wurtzite AlN co-doped with Ca (16.7% of cation sites) and Ti (16.7% of cation sites), (0001)-oriented film at -3% biaxial strain, single Al₃₂Ca₈Ti₈N₄₈ special quasirandom structure / DFT (PBEsol) (remark: not checked against measurements) / lattice parameter a 3.157 Å / c 5.236 Å
amorphous indium gallium zinc oxide with an atomic ratio of In:Ga:Zn = 5:1:6, Ga atom (bonded to 5 O; to 4 O without the defect; 3.81 Å from the defect) at an O vacancy holding two H (charge 0; as two H on metals; the missing O was bonded to 2 In and 1 Ga; nearest metals Ga at 1.8 Å, In at 2.1 Å, Zn at 3.0 Å, In at 3.2 Å and Zn at 3.4 Å) / HSE06 on r²SCAN geometries (remark: such values missed their lab check; a learned potential made the glass; includes a lasting rearrangement of the glass; the sign means little, as η is near 1) / nuclear quadrupole coupling constant C_Q of ⁷¹Ga -7.1 MHz
amorphous GaZnO_x (Ga/Zn = 1/2), O atom (bonded to 1 Ga and 3 Zn; 3.25 Å from the defect) at interstitial H (charge +1; as a hydroxyl; nearest metals Ga at 2.4 Å, Zn at 2.5 Å, Zn at 2.6 Å, Ga at 2.8 Å and Zn at 3.1 Å) / DFT (r2SCAN) (remark: not checked against measurements; a learned potential made the glass; without the cell's charged background, about 0.2 eV higher per unit of positive charge; with the core hole its sign may differ) / initial-state O 1s core-level shift (CLS) from the mean O binding energy in the defect-free film 0.21 eV / initial-state ΔBE(O 1s) vs. the same atom without the defect 0.04 eV
amorphous InGaO_x (In/Ga = 1/1), Ga atom (bonded to 5 O at 1.87 to 2.00 Å), defect-free quenched configuration #2 / LAK on r²SCAN geometries (remark: such values missed their lab check; a learned potential made the glass) / nuclear quadrupole coupling constant C_Q of ⁷¹Ga 30.3 MHz